First-principles data

BEEF-vdW predicts that Fe5Co2Ni5 (space group C2/m) (remark: doubtful: it includes the strain energy of another functional's geometry) has an E$_{form}$ of 0.00 eV atom⁻¹.

DFT (PBEsol) predicts that Mn2Fe5Co (space group I4mm) has an E$_{form}$ of 0.04 eV atom⁻¹.

PBEsol+D3 predicts that TlSe-type InGaSe$_2$ (space group I4/mcm, tetragonal) (remark: doubtful: it includes the strain energy of another functional's geometry) has an E$_{form}$ of -0.51 eV atom⁻¹.

hybrid DFT (HSE06) gives CdSnAsSb (space group Cc) (remark: doubtful: it includes the strain energy of another functional's geometry) an E$_{form}$ of -0.14 eV atom⁻¹.

DFT (PBEsol) predicts that monoclinic La$_3$Pt$_2$Ge$_4$ (space group C2/m, monoclinic) has an E$_{form}$ of -1.02 eV atom⁻¹.

hybrid DFT (HSE06) predicts that CoPt4Ni (space group P4/mmm) (remark: doubtful: it includes the strain energy of another functional's geometry) has an E$_{form}$ of -0.34 eV atom⁻¹.

DFT (r2SCAN) gives tetragonal Hf$_5$MoSi$_4$ (space group P4/m, tetragonal) an E$_{form}$ of -0.82 eV atom⁻¹.

DFT (PBEsol) gives monoclinic AcHO$_2$ (space group P2$_1$/m, monoclinic) an E$_{form}$ of -2.59 eV atom⁻¹.

hybrid DFT (HSE06) predicts that rhombohedral Ta$_4$Mo$_3$ (space group R$\bar{3}$m, rhombohedral) (remark: doubtful: it includes the strain energy of another functional's geometry) has an E$_{form}$ of -0.20 eV atom⁻¹.

DFT (PBEsol) gives monoclinic Ag$_4$PtCu$_3$ (space group C2/m, monoclinic) an E$_{form}$ of 0.06 eV atom⁻¹.

DFT (r2SCAN) predicts that LaAu2AgAl2 (space group P-3m1) has an E$_{form}$ of -0.63 eV atom⁻¹.

r2SCAN+rVV10 predicts that monoclinic LaScPd$_{10}$Ge$_4$ (space group C2/m, monoclinic) (remark: doubtful: it includes the strain energy of another functional's geometry) has an E$_{form}$ of -0.64 eV atom⁻¹.

MACE-MPA-0 (machine-learned potential) predicts that monoclinic ScMo$_5$ (space group C2/m, monoclinic) has an E$_{form}$ of 0.01 eV atom⁻¹.

DFT (PBEsol) gives orthorhombic CoAgAl$_2$ (space group Cmme, orthorhombic) an E$_{form}$ of -0.27 eV atom⁻¹.

DFT (r2SCAN) gives tetragonal Zr$_2$Si$_2$TeSe (space group P4mm, tetragonal) an E$_{form}$ of -1.05 eV atom⁻¹.

r2SCAN+rVV10 gives orthorhombic IrIn$_2$BiO$_8$ (space group Cmmm, orthorhombic) (remark: not the ground state; doubtful: it includes the strain energy of another functional's geometry) an E$_{form}$ of -1.33 eV atom⁻¹.

vdW-DF predicts that tetragonal Sc$_4$In$_2$O (space group I4/mmm, tetragonal) (remark: doubtful: it includes the strain energy of another functional's geometry) has an E$_{form}$ of -1.13 eV atom⁻¹.

DFT (LDA) gives orthorhombic Sr$_2$SnP$_2$ (space group Cmc2$_1$, orthorhombic) (remark: doubtful: it includes the strain energy of another functional's geometry) an E$_{form}$ of -0.91 eV atom⁻¹.

r2SCAN+rVV10 gives tetragonal HgZnTe$_2$ (space group I$\bar{4}$2d, tetragonal) an E$_{form}$ of -0.34 eV atom⁻¹.

DFT (LDA) predicts that rhombohedral IrNi$_2$AgO$_6$ (space group R3, rhombohedral) (remark: doubtful: it includes the strain energy of another functional's geometry) has an E$_{form}$ of -0.85 eV atom⁻¹.

DFT (PBEsol) gives monoclinic Mn$_6$Fe$_3$Co$_2$Ni (space group Cm, monoclinic) an E$_{form}$ of -0.03 eV atom⁻¹.

DFT (PBEsol) gives Al5PNAsSb2 (space group Cm) an E$_{form}$ of -0.32 eV atom⁻¹.

BLYP gives tetragonal MgYPt$_2$ (space group P4/mmm, tetragonal) (remark: doubtful: it includes the strain energy of another functional's geometry) an E$_{form}$ of -1.13 eV atom⁻¹.

SevenNet-l3i5 (machine-learned potential) gives LaCeCoNiN (space group Imma) an E$_{form}$ of -0.58 eV atom⁻¹.

PET-OMat-S (machine-learned potential) gives orthorhombic Ca$_2$SiTe$_4$ (space group Cmmm, orthorhombic) an E$_{form}$ of -0.80 eV atom⁻¹.

DFT (LDA) gives Cr2ZrS4 (space group C2/m) (remark: doubtful: it includes the strain energy of another functional's geometry) an E$_{form}$ of -1.14 eV atom⁻¹.

vdW-DF3-opt1 gives tetragonal Ti$_4$AgAl$_5$ (space group P4/mmm, tetragonal) (remark: doubtful: it includes the strain energy of another functional's geometry) an E$_{form}$ of -0.36 eV atom⁻¹.

hybrid DFT (HSE06) predicts that rhombohedral NaAg$_3$ZrSe$_3$S (space group R3m, rhombohedral) has an E$_{form}$ of -0.87 eV atom⁻¹.

DFT (PBEsol) predicts that monoclinic Ir$_4$AlIn$_2$Sn$_3$ (space group P2/m, monoclinic) has an E$_{form}$ of -0.30 eV atom⁻¹.

DFT (PBEsol) predicts that monoclinic KCaBrI$_2$ (space group P2$_1$/m, monoclinic) has an E$_{form}$ of -1.84 eV atom⁻¹.

optB88-vdW gives orthorhombic CrMo$_2$Co$_5$ (space group Cmmm, orthorhombic) (remark: doubtful: it includes the strain energy of another functional's geometry) an E$_{form}$ of 0.01 eV atom⁻¹.

DFT (PBEsol) predicts that hexagonal Lu$_3$NiAl$_3$Ge$_2$ (space group P$\bar{6}$2m, hexagonal) has an E$_{form}$ of -0.76 eV atom⁻¹.